Calculated properties

DFT-r2SCAN gives SrIrGeSb2 (I4mm) a magnetization M of 0.00 μ_B/atom.
DFT-r2SCAN gives LaNi3Mn4O12 (P1, triclinic) (remark: the magnetic order is undecided) a magnetization M of 0.00 μ_B/atom.
DFT-PBE predicts that LaNiSiH (I41md, tetragonal) has a magnetization M of 0.00 μ_B/atom.
DFT-r2SCAN predicts that Y2Sc6O3 (I4/mmm, tetragonal) has a magnetization M of 0.00 μ_B/atom.
r2SCAN+rVV10 gives YCF (C2/m, monoclinic) a magnetization M of 0.00 μ_B/atom.
r2SCAN+rVV10 gives Cs2BaCaCl6 (Fm-3m, cubic) a magnetization M of 0.00 μ_B/atom.
DFT-PBE gives CaY3H5 (P4/nmm, tetragonal) a magnetization M of 0.00 μ_B/atom.
r2SCANh predicts that CdSeO3 (Pnma) has a magnetization M of 0.00 μ_B/atom.
DFT-r2SCAN gives Al2O(CN2)2 (P63/mmc) a magnetization M of 0.00 μ_B/atom.
r2SCAN+rVV10 gives Cs2HgSe2 (Pbam) a magnetization M of 0.00 μ_B/atom.
r2SCAN+rVV10 predicts that GdCr2 (C2, monoclinic) has a magnetization M of 0.00 μ_B/atom.
DFT-PBE gives VPd3 (Pm-3m, cubic) a magnetization M of 0.00 μ_B/atom.
DFT-r2SCAN predicts that AgAl3As2Se2 (P-4m2, tetragonal) has a magnetization M of 0.00 μ_B/atom.
r2SCAN+U gives GaAsO4 (gallium arsenate) (C2/m, monoclinic) a magnetization M of 0.00 μ_B/atom.
r2SCAN+U+rVV10 gives MnCl3 (manganese(III) chloride) (C2/m, monoclinic) a magnetization M of 0.00 μ_B/atom.
r2SCAN+U gives LiNiCrF6 (P42nm, tetragonal) a magnetization M of 0.11 μ_B/atom.